Simulation summary

intermetallic Zr2CrAu (space group Fm-3m, #225) (using the Zr2MoAu cell parameters) was studied in HSE12s, where its calculated band gap E_g equals 0.0 eV.

Within HISS+SOC, SrLaKSSe2 (space group Cmcm) is found to have an atomic volume of 61 A^3/atom.

Within HSE06, ScZr2Ge6 (space group P6/mmm) (remark: doubtful: it includes the strain energy of another functional's geometry) is found to have an E_f of -0.2 eV/atom.

Ca2SnTe3 (space group Immm) (-1% uniaxial strain along [010]) was studied in r²SCAN, where its calculated band gap E_g equals 1.4 eV.

Within MACE-MPA-0 (machine-learned potential), lanthanum cobalt tin silicide (La2Co2SnSi) (space group P4mm, #99) is found to have a Hill shear modulus of 29.36 GPa, a Hill-averaged Young's modulus of 75.28 GPa, an elastic stiffness c11 of 114.5 GPa, an elastic stiffness c12 of 36.63 GPa, an elastic stiffness c13 of 35.85 GPa and an elastic stiffness c33 of 79.85 GPa.

Within PET-OMAD-S (machine-learned potential), intermetallic Nb3Ru2Mo2 (space group R-3m, #166) (remark: without LO-TO splitting) is found to have a top zone-centre optical mode of 243 1/cm.

Within r²SCAN+rVV10, Sn4Mg2NaKO10F2 (space group C2/m, #12) is found to have an electron band mass of 0.42 m0.

tantalum cobalt sulfide (TaCo3S4) (space group P-43m, #215) was studied in BEEF-vdW (remark: not the ground state), where its magnetic moment per atom equals 0.8 μ_B/atom.

tantalum hafnium carbide (Ta3HfC4) (space group Pmmm, #47) was studied in WC, where its atomic volume equals 11 A^3/atom.

strontium palladium zinc nitride (Sr2PdZnN) (space group P4/mmm, #123) was studied in r²SCAN, where its bulk resistivity at room temperature equals 38 μΩ·cm.

Within PET-MAD-S 1.6 (machine-learned potential), intermetallic PtAg5 (space group P-62m, #189) is found to have a Hill shear modulus of 33.53 GPa, a Hill-averaged Young's modulus of 91.07 GPa, an elastic stiffness c11 of 152.8 GPa, an elastic stiffness c12 of 88.16 GPa, an elastic stiffness c13 of 75.52 GPa and an elastic stiffness c33 of 177.3 GPa.

Within HSE06, mercury scandium gold silicide (HgScAu2Si2) (space group Amm2, #38) is found to have a calculated band gap E_g of 0.0 eV.